Simulation summary

According to r2SCAN+rVV10, NdCd (100) [Pm3̄m]/ZnO (112̄0) [P6₃mc] has a shortest nearest-neighbour distance across the interface of 2.21 Å and an interface dipole barrier of -1.77 eV.
According to r2SCAN+rVV10, Hg₃SiS₂F₆ (space group P3̄m1) has a density ρ of 6.59 g/cm^3, an energy above the lowest-energy combination of other phases of 53 meV atom⁻¹ and an E_coh of 3.53 eV per atom. Experimentally, Hg3SiS2F6 (β, hexagonal) has a density of 6.73 g/cm³ (direct experimental density).
According to DFT-r2SCAN, Cu₃FeS₄ (space group I4̄2m) has a shear modulus of elasticity of 22 GPa and a Young's modulus E of 61 GPa.
At the r2SCAN+rVV10 with HSE06 band edges level, Ta₂O₅ (111) [C2/c] contacted by Sn (100) [I4₁/amd], lattice match 3 (remark: this method failed a lab check: a barrier's change between two metals on one substrate) shows an electron Schottky barrier of 0.919 eV and a hole Schottky barrier of 3.77 eV.
At the r2SCAN+rVV10 level, IrO₂ (100) [P4₂/mnm]/Y₃TaO₇ (100) [C222₁] shows a shortest nearest-neighbour distance across the interface of 1.87 Å and an interface dipole barrier of 2.40 eV.
According to r2SCAN+rVV10 with HSE06 band edges, CaSnO₃ (011̄2) [R3̄] on a CaF₂ (110) [Fm3̄m] substrate has a valence band offset of the film with respect to the substrate of 2.65 eV and a conduction band offset of the film with respect to the substrate of -2.04 eV.
At the r2SCAN+rVV10 level, Pmn21 WTe2(001) on Cmcm InBr(110) shows a shortest nearest-neighbour distance across the interface of 3.54 Å and an interface dipole barrier of -0.0443 eV.
At the r2SCAN+rVV10 level, W (110) bonded to rock salt-structured MgO (110) (remark: this method failed a lab check: a work of adhesion's change between two substrates) shows a work of separation W_sep of 2.06 J m⁻², a work of adhesion (capped at twice the metal surface energy) of 2.06 J m⁻² and a contact angle of 118 °.